Crystal; Symmetry; Theory; Remark; Formation energy [eV/atom]
monoclinic SnZnO2; No. 11; r²SCAN+D3(BJ); -; -1.38
hexagonal TaBiSe4; No. 187; WC; doubtful: it includes the strain energy of another functional's geometry; -0.34
trigonal MoHfTa2Se8; No. 156; PBE+D3(BJ); -; -0.83
HfTiS4; Pmmn; PBE; -; -1.39
orthorhombic SnTiPb2O6; No. 25; PBE; -; -1.85
cubic Ca3GeSe4; No. 221; PBEsol; -; -1.56
trigonal Ti2ZrSr3O9; No. 164; LDA; -; -3.62
trigonal PbSi7C8; No. 156; PBE; doubtful: it includes the strain energy of another functional's geometry; 0.11